DFT results

| compound | space group | theory | result |
|---|---|---|---|
| MgV3(P2O7)2 | P2_1/c, monoclinic | r2SCAN+U | effective mass mn* for electrons 6° away from the a axis 0.56 m0; effective mass of electrons along the crystallographic b axis 0.58 m0; electron effective mass in a direction tilted 6 degrees from the perpendicular to the ab plane 0.59 m0 |
| La7ZnCl12 | R-3, rhombohedral | r2SCAN+rVV10 | electron effective mass in the ab plane 9.7 m0; electron effective mass along the c axis 0.14 m0 |
| Pu4ZrO10 | R-3m, rhombohedral | r2SCAN meta-GGA | electron effective mass in the ab plane 4.0 m0 |
| Rb2Ba2IrO6 | C2/m, monoclinic | r2SCAN meta-GGA | effective mass of electrons along the crystallographic b axis 4.7 m0; me* at 19° from [101] 6.2 m0; me* at 16° from [10−1] 20 m0 |
| RhBr2Cl | Fddd, orthorhombic | r2SCAN+rVV10 | a-axis electron effective mass 1.9 m0; effective mass of electrons along the crystallographic b axis 3.0 m0; electron effective mass along the c axis 7.0 m0 |
| C8H4B2S6 | P21/c | r2SCAN+rVV10 | effective mass of electrons along the crystallographic b axis 2.9 m0; me* at 21° from [101] 6.4 m0; me* at 23° from [10−1] 10 m0 |
| C6H10O3 | P-1, triclinic | r2SCAN+rVV10 | electron effective mass in a direction tilted 15 degrees from the perpendicular to the ab plane 3.5 m0; effective mass mn* for electrons 22° away from the a axis 5.9 m0; me* at 16° from [110] 14 m0 |
| KHgIBr2 | P2_1/m, monoclinic | r2SCAN+rVV10 | effective mass mn* for electrons 16° away from the a axis 0.33 m0; effective mass of electrons along the crystallographic b axis 0.58 m0; electron effective mass in a direction tilted 16 degrees from the perpendicular to the ab plane 0.75 m0 |
| Li3Ru2O6 | C2/m, monoclinic | r2SCAN meta-GGA | effective mass mn* for electrons 2° away from the a axis 1.6 m0; effective mass of electrons along the crystallographic b axis 4.9 m0; electron effective mass in a direction tilted 2 degrees from the perpendicular to the ab plane 44 m0 |
| K3TmBi2S6 | C2/m | r2SCAN+rVV10 | a-axis electron effective mass 0.40 m0; effective mass of electrons along the crystallographic b axis 0.41 m0; conduction-band effective mass normal to the (001) plane 18 m0 |
| Eu2SeAt2 | R-3m, rhombohedral | r2SCAN+rVV10 | electron effective mass in the ab plane 0.36 m0; electron effective mass along the c axis 8.5 m0 |
| C13H16N4OS | P-1 | r2SCAN+rVV10 | a-axis electron effective mass 4.4 m0 |
| Rb5SrNbP4 | Cc, monoclinic | r2SCAN+rVV10 | electron mass 2° off the c-axis 1.8 m0; effective mass of electrons along the crystallographic b axis 4.2 m0; electron mass in a direction 2° away from the perpendicular to the b–c plane 10 m0 |
| CeOAt | P4/nmm, tetragonal | r2SCAN+rVV10 | electron effective mass in the ab plane 3.2 m0 |
| Fr4KP4 | Cm, monoclinic | r2SCAN+rVV10 | electron mass 6° off the c-axis 0.45 m0; effective mass of electrons along the crystallographic b axis 3.0 m0; electron mass in a direction 6° away from the perpendicular to the b–c plane 5.8 m0 |
| h-YFO | P6_3/mmc, hexagonal | r2SCAN+U | electron effective mass in the ab plane 3.8 m0 |
| FeMo2S4 | C2/c, monoclinic | r2SCAN meta-GGA | effective mass of electrons along the crystallographic b axis 2.3 m0; electron effective mass in a direction tilted 16 degrees from the perpendicular to the ab plane 2.7 m0; effective mass mn* for electrons 16° away from the a axis 4.9 m0 |
| LaYCu2O2S2 | P4mm | r2SCAN meta-GGA | electron effective mass in the ab plane 0.37 m0; electron effective mass along the c axis 0.78 m0 |
| molybdenum(III) fluoride | R-3c, rhombohedral | r2SCAN+U | electron effective mass in the ab plane 1.4 m0; electron effective mass along the c axis 1.2 m0 |
| CaTe2F10 | C2/c | r2SCAN+rVV10 | electron mass in a direction 17° away from the perpendicular to the b–c plane 1.1 m0; effective mass of electrons along the crystallographic b axis 1.5 m0; electron mass 17° off the c-axis 3.4 m0 |
| Na4FeU3N8 | C2/m, monoclinic | r2SCAN meta-GGA | effective mass mn* for electrons 10° away from the a axis 4.3 m0; effective mass of electrons along the crystallographic b axis 5.8 m0; electron effective mass in a direction tilted 10 degrees from the perpendicular to the ab plane 10 m0 |
| C16H12CdN10O6 | P-1, triclinic | r2SCAN+rVV10 | me* at 21° from [110] 4.6 m0; me* at 14° from [1−1−1] 9.3 m0; me* at 14° from [01−1] 20 m0 |
| InPSeS3 | P1 | r2SCAN+rVV10 | electron effective mass in a direction tilted 21 degrees from the perpendicular to the ab plane 0.77 m0; me* at 8° from [01−1] 1.4 m0; effective mass mn* for electrons 18° away from the a axis 1.6 m0 |
| K2Sr(SeO4)2 | R-3m, rhombohedral | r2SCAN meta-GGA | electron effective mass in the ab plane 0.51 m0; electron effective mass along the c axis 0.68 m0 |